Mn3ZnS2Te2 [#160], on the lattice of Cd3ZnS2Te2 | PBEsol+DMFT | maximum PM-phase persistent d-shell moment: 4.857 Bohr magnetons | highest instantaneous on-site magnetic moment of the d electrons: 4.872 Bohr magnetons
Ru4NiPt3P4 [#215] | PBEsol+DMFT | maximum PM-phase persistent d-shell moment: 0.099 Bohr magnetons | highest instantaneous on-site magnetic moment of the d electrons: 1.477 Bohr magnetons | quasi-particle mass in units of the bare band mass: 1.148
Ta3Pd2 [#139], -1% biaxial strain in the (001) plane | PBEsol+DMFT | maximum PM-phase persistent d-shell moment: 0.026 Bohr magnetons | highest instantaneous on-site magnetic moment of the d electrons: 0.802 Bohr magnetons | quasi-particle mass in units of the bare band mass: 1.008
Ti4InC2S [P-6m2] | PBEsol+DMFT | maximum PM-phase persistent d-shell moment: 0.054 Bohr magnetons | highest instantaneous on-site magnetic moment of the d electrons: 1.559 Bohr magnetons | quasi-particle mass in units of the bare band mass: 1.151